DFT results

Task: estimate the r2SCAN with the gap of HSE06, with independent particles result for perovskite cadmium metatitanate [No. 62].
Answer: max. principal RI (λ = 633 nm) 2.46